{"compound": "ScNiSn", "space_group": "F-43m", "system": "(110) surface, 6.5 Å film", "method": "PET-OMat-S (machine-learned potential)", "specific surface energy [J/m^2]": 1.20}
{"compound": "(110)-oriented cubic Rb3Bi surface", "system": "15.8 Å film", "method": "hybrid DFT (HSE06)", "specific surface energy [J/m^2]": 0.21}